Calculated properties

When Mg4Zn3O7 (P63) is calculated with DFT (r2SCAN), the rigidity modulus is 47 GPa and the E-modulus is 126 GPa.

When W7Se22 (P1) is calculated with r2SCAN+rVV10, the magnetic moment is 0.0 Bohr magnetons per atom.